Calculated properties

| compound | system | method | remark | EB(Co 2p3/2) − EB(substrate Co 2p3/2) [eV] |
|---|---|---|---|---|
| clean Co(0001) | surface Co atom (bonded to 9 Co, and to O and C of the adsorbate; 0.1 Å above the adsorbate-free surface's top heavy atom; one of 2 alike) beside the adsorbed product of the step Ru(dmbd)(CO)3 → Ru(dmbd)(CO)2* + CO* (dmbd = 2,3-dimethylbutadiene), adsorption density 1.19 nm⁻² | PBEsol ΔSCF on r2SCAN+rVV10 geometries | its lab check passed, but had no case like this; the product may have lower forms; about the mean of a spin-split line | -0.10 |
| bare CoSi2(111), ending in a Si-Co-Si trilayer | surface Co atom (bonded to 7 Si, and to C of the adsorbate; 0.4 Å below the adsorbate-free surface's top heavy atom) beside reacted CF3COOH (split into OH (on Co and Si) and C2F3O (on Co and Si)), coverage 0.91 per nm² | PBEsol ΔSCF on r2SCAN+rVV10 geometries | its lab check passed, but had no case like this; other products may be lower | 0.44 |